Computed values

HISS run on dangling orbital on indium coordinated by two As and one O in the vicinity of the interface that HfO2 forms with the In-terminated (001) surface of InAs, 0.3 Å into the InAs from interface 1, the upper cation-terminated (001) face of InAs against HfO2, total charge +1, reaction: In-H → bare In + H in a nearby bond (remark: one path at one site in one model; the bonds that change differ from those named; an end point may not be fully relaxed; not checked against measurements) finished: ETS relative to neutral passivated site + hole at InAs VBM = 0.69 eV, E_final (ref. neutral passivated site + h⁺ at the InAs VBM) = 0.36 eV